Simulation summary

rev-vdW-DF2 gives atomic H on H-precovered Rh(211) (11.2 H/nm²) (simulation cell of 1.07 nm² in the surface plane) a d_min(H–Rh), adsorbate H to surface Rh of 1.75 Å.